DFT results

r2SCAN run on an O vacancy near the interface of amorphous Al2O3 on amorphous SiO2, 1.2 Å into the amorphous Al2O3 from interface 1 (remark: one site in one model; a nearby site is lower; a lower state of another sort isn't counted; includes a wider rearrangement of the stack; a lower structure may be missing; the same calculation in HSE06 missed its lab check) finished: E(+2/0) − E_V, with E_V of amorphous Al2O3 = 2.81 eV
transition-state theory on r²SCAN+rVV10 run on clean TiN(100), reaction [C6H6N]* + MoOCl4 → Cl* + [C6H6N]MoOCl3 at a full inhibitor layer of aniline (bound by aniline → C6H6N* + ½ H2; 4.5 per nm²), 1.78 nm² cell, gas at 10 Pa (remark: not checked against measurements; other bonds change too; with estimated vibrations) finished: Arrhenius activation energy for product desorption into the gas phase at 400 °C = 1.33 eV, log10(A_des / s⁻¹) for the gaseous product at 400 °C = 20.0, log10[k_des(product) (s⁻¹)] at 400 °C = 10.0
scalar-relativistic r²SCAN run on free pair of neutral oxygen and lutetium atoms, lowest electronic state found, spin-unrestricted finished: 2M_S at R = 0.5 Å = 3, 2M_S at R = 0.6 Å = 3, 2M_S at R = 0.7 Å = 1, 2M_S at R = 0.8 Å = 1, 2M_S at R = 0.9 Å = 1, 2M_S at R = 1 Å = 1
dielectric-dependent r²SCAN hybrid on r²SCAN geometries run on Ge (Fd-3m), Ge vacancy at the 90° Shockley partial, Burgers vector 1/6⟨112⟩, line along ⟨110⟩, glide plane (111), core structure: glide set, with the double-period reconstruction, one defect per 16.1 Å of line (remark: the same calculation in r2SCAN missed its lab check in Si; an electronic state is unsure) finished: segregation energy from the bulk (charge state -2) to the dislocation core (charge state -1), Fermi level at mid-gap, sign chosen so that positive means attraction = 1.55 eV